Calculated properties

adsorbed CHOH on Ru(10-15) bearing 1.2 preadsorbed 2,3-dimethylbutadiene (dmbd) molecules per nm², 1.69 nm² cell, dmbd: 2,3-dimethylbutadiene by rev-vdW-DF2 => net atoms-in-molecules (AIM) charge of the adsorbate -0.31 e, ΔΦ (after minus before adsorption) 0.08 eV, highest-frequency harmonic mode of the adsorbate 3304 cm⁻¹
amorphous mixed oxide of indium, gallium and zinc in the atomic proportions 2:1:2, nearest metal to an H on metal at an O vacancy holding two H (charge 0) by DFT (r2SCAN) (remark: such values missed their lab check; a learned potential made the glass; most sites include a lasting rearrangement of the glass) => arithmetic mean of the unsigned ⁶⁷Zn quadrupole couplings C_Q (eQV_zz/h) at 4 such zinc sites 23.2 MHz, smallest absolute ⁶⁷Zn quadrupole coupling constant C_Q among 4 sites occupied by Zn 12.1 MHz, 4-site maximum of the magnitude of C_Q = eQV_zz/h for Zn-67 where the atom in question is Zn 30.5 MHz, 1σ scatter of absolute ⁶⁷Zn C_Q values over 4 sites occupied by Zn 7.9 MHz
Mo((CH3)3CN)2Cl2 adsorbed on Mo(110) precovered with 11.4 O per nm², cell cross-section 1.75 nm^2 by rev-vdW-DF2 (remark: the layer rearranges into a higher form than its reference, and a lower one may exist; it may split as it lands; the layer has a lower arrangement that the search missed) => max. C-N bond length (adsorbate) 1.55 Å, max. Mo-Cl bond length (adsorbate) 2.61 Å
bare InP(110), C atom (in C6H18N3Sn; bonded to 3 H and N; C-N 1.45 Å; one of 4 alike) of reacted Sn(NMe2)4 (split into C6H18N3Sn (on In) and C2H6N (on P)), coverage 0.68 per nm² by PBEsol ΔSCF on r2SCAN+rVV10 geometries (remark: not checked against measurements; other products may be lower) => C 1s core-level shift relative to C bonded to 3 H and N in gas-phase Sn(NMe2)4 -0.67 eV
clean rutile TiO2(110) surface, surface Ti atom (bonded to 5 O, and to N of the adsorbate; 1.2 Å below the adsorbate-free surface's top heavy atom; one of 2 alike) beside the adsorbed product of the step N2H4 → NHNH2* + H* (N2H4 dissociates at a bond to H), adsorption density 0.87 nm⁻² by HSE06 ΔSCF on r2SCAN+rVV10 geometries (remark: its calibration, in a metal, may not carry over; the product may have lower forms; less sure for a transition metal in a compound) => Ti 2p3/2 core-level binding energy (CLBE, from the surface's pre-adsorption vacuum level, aligned to one measured peak) 463.86 eV
4H-SiC in P63mc, Ti on Si's site next to interstitial H, 4H polytype, charge -1, on the Si site with 4 C at 1.88 to 1.89 Å, atom: Si with 4 C at 1.86 to 1.92 Å, 1.9 Å from the defect by DFT (r2SCAN) => Si Bader charge q (ground state) 2.75 e, Δq_Bader(Si) relative to the pristine bulk 0.01 e
Ti(N(CH3)2)2Cl2 adsorbed on Al-terminated γ-TiAl(110) precovered with 6.6 H per nm², cell cross-section 1.37 nm^2 by RPBE//rev-vdW-DF2 (remark: the same calculation in rev-vdW-DF2 missed its lab check on clean surfaces; the layer rearranges into a lower form than its reference) => energy of adsorption (negative = exothermic) -0.65 eV, adsorption energy difference from the bare surface (positive if weaker) -0.22 eV
(Ba, Hf) co-substituted perovskite SrTiO3 (4 Ba on Sr sites and 4 Hf on Ti sites per 8 formula units), one SQS cell, fully relaxed to zero stress, Cc symmetry, pseudocubic axes with a ≤ b ≤ c, single domain at 0 K, constant strain by r2SCAN+rVV10 with PBEsol's Born charges and ε∞ (remark: this method missed its lab check; omits the quantum motion that keeps real SrTiO3 non-polar) => εr along a between E = −1 and +1 MV/cm 55.5, field-induced polarization along a at 1 MV/cm (stiffer sense) 4.51 μC/cm2, stored energy density ∫E dP from 0 to 1 MV/cm along a, in the stiffer sense 2.20 J/cm³, P_ind at 1 MV/cm along the more polarizable of +a and −a 5.15 μC/cm2, energy-storage density W at E = 1 MV/cm (E ∥ a, softer sense) 2.64 J/cm³